compound  case  functional  remark  result
amorphous In-Ga oxide (In:Ga = 3:1)  In atom (bonded to 5 O; to 6 O without the defect; 2.23 Å from the defect) at an O vacancy (charge 0; the missing O was bonded to 3 In; nearest metals In at 1.6 Å, In at 2.2 Å, In at 2.6 Å, In at 2.8 Å and Ga at 3.0 Å)  LAK on r2SCAN geometries  such values missed their lab check, which had only other elements; a learned potential made the glass  quadrupole coupling constant C_Q of ¹¹⁵In -99 MHz
a-InGaZnO (In:Ga:Zn = 10:1:1)  In atom (bonded to 6 O at 2.06 to 2.48 Å), quenched structure 6, no defects  HSE06 on r2SCAN geometries  such values missed their lab check, which had only other elements; a learned potential made the glass  quadrupole coupling constant C_Q of ¹¹⁵In 338 MHz
a-InGaZnO (In:Ga:Zn = 1:2:1)  In atom (with a share of the trapped electrons; neighbours O at 2.11, 2.22 and 2.59 Å; nearest metal Zn at 2.64 Å; 3.1 Å from the defect) at interstitial H (charge -1; as a hydroxyl; nearest metals In at 2.6 Å, In at 2.6 Å, Ga at 2.7 Å, Ga at 2.8 Å and Ga at 3.0 Å)  HSE06 on r2SCAN geometries  such values missed their lab check, which had only other elements; a learned potential made the glass; metals trap two of the electrons, and in HSE06 such forms are almost never as stable as charge +1; includes a lasting rearrangement of the glass  quadrupole coupling constant C_Q of ¹¹⁵In -549 MHz; electric field gradient asymmetry parameter 0.71
amorphous ternary oxide containing indium and zinc in a mole ratio of 1 to 1  In atom (bonded to 5 O; 2.55 Å from the defect) at interstitial H (charge -1; as a hydroxyl; nearest metals In at 2.6 Å, Zn at 2.6 Å, In at 2.6 Å, In at 2.9 Å and Zn at 2.9 Å)  HSE06 on r2SCAN geometries  such values missed their lab check, which had only other elements; a learned potential made the glass; metals trap two of the electrons, and in HSE06 such forms are almost never as stable as charge +1; includes a lasting rearrangement of the glass  quadrupole coupling constant C_Q of ¹¹⁵In 293 MHz
amorphous In-Zn oxide (In:Zn = 1:5)  In atom (bonded to 4 O and 1 H; to 5 O without the defect; 1.82 Å from the defect) at an O vacancy holding one H (charge -1; as H on metal; the missing O was bonded to 1 In and 3 Zn; nearest metals Zn at 1.7 Å, Zn at 1.9 Å, In at 2.1 Å, Zn at 2.6 Å and Zn at 2.9 Å)  LAK on r2SCAN geometries  such values missed their lab check, which had only other elements; a learned potential made the glass; it may ionize in a larger cell; metals trap two of the electrons, and in HSE06 such forms are almost never as stable as charge +1  quadrupole coupling constant C_Q of ¹¹⁵In -320 MHz
amorphous In-Ga-Zn oxide (In:Ga:Zn = 5:1:6)  In atom (bonded to 5 O at 2.04 to 2.17 Å), defect-free, quenched sample 6  HSE06 on r2SCAN geometries  such values missed their lab check, which had only other elements; a learned potential made the glass  quadrupole coupling constant C_Q of ¹¹⁵In 46 MHz
am-In2O3  In atom (with a share of the trapped electrons; neighbours O at 2.09, 2.12, 2.27 and 2.38 Å; nearest metal In at 3.05 Å; 1.94 Å from the defect) at an O vacancy holding one H (charge -1; as H on metal; the missing O was bonded to 4 In; nearest metals In at 1.9 Å, In at 2.2 Å, In at 2.4 Å, In at 2.4 Å and In at 3.4 Å)  LAK on r2SCAN geometries  such values missed their lab check, which had only other elements; a learned potential made the glass; it may ionize in a larger cell; metals trap two of the electrons, and in HSE06 such forms are almost never as stable as charge +1; includes a lasting rearrangement of the glass; the sign means little, as η is near 1  quadrupole coupling constant C_Q of ¹¹⁵In -178 MHz; electric field gradient asymmetry parameter 0.95
a-InGaZnO (In:Ga:Zn = 2:1:1)  In atom (bonded to 6 O; 3.90 Å from the defect) at two interstitial H from a split H2 (charge 0; as one H on metal and a hydroxyl; the metals nearest to either H are In at 1.7 Å, Zn at 2.5 Å, Ga at 2.6 Å, In at 2.6 Å and Ga at 3.0 Å)  LAK on r2SCAN geometries  such values missed their lab check, which had only other elements; a learned potential made the glass; the structure isn't a minimum in HSE06  quadrupole coupling constant C_Q of ¹¹⁵In -112 MHz